Simulation summary

formula, space group, theory, mean Bader charge (Cu) [e], mean Bader charge (Zn) [e], mean Bader charge (In) [e]
tetragonal Cu-Zn-In compound Cu2ZnIn, P4/mmm, r²SCAN, -0.19, 0.20, 0.19